Calculated properties

Calculations on Ca2Ru2O7 (space group Fd-3m) with r2SCAN yield a largest atomic moment of 1.37 μB, a magnetisation of 0.00 T and a lead of parallel spins over the best other order of -134 meV per magnetic atom.

With the study of doping limits (r²SCAN+rVV10, against HSE06's band edges), we obtain for NaSiSe2 (space group P2/c) a p-type doping limit above the valence-band top of 0.94 eV, a n-type doping limit below the conduction-band bottom of 1.05 eV and a lower doping limit of 0.94 eV.

Calculations on LaYO2 (space group R-3m) with PBEsol yield a volume of 20.3 Å³/atom.

Calculations on Ac2MgSiN4 (space group P21/m) with r²SCAN+rVV10 yield a calculated band gap of 1.59 eV.